compound & system & method & remark & infrared intensity (per cell, field normal to the surface) [km/mol] \\
\hline
(101) surface of α-cristobalite SiO2 with 4.9 Q³ silanols/nm² & band of the Si-O stretch of OH bonded to Si (mixed with the motion of the slab's own bonds; the lower in wavenumber of 2 such; 2 modes per cell) at the reacting site after the step O-H* + SiMe3(NC4H8) → O-SiMe2(NC4H8)* + CH4, cell covering 1.6 square nanometres & rev-vdW-DF2 & not checked against measurements; the product may have lower forms & 110 \\
β-Si3N4(0001) with 6.0 NH2/nm² and 6.0 NH/nm² & band of the bend of NH bonded to two Si (the 4th highest in wavenumber of 4 such; one mode per cell) at the reacting site after the step N-H* + SiCl4 → N-SiCl3* + HCl, cell covering 1.5 square nanometres & rev-vdW-DF2 & not checked against measurements; the product may have lower forms & 1.8 \\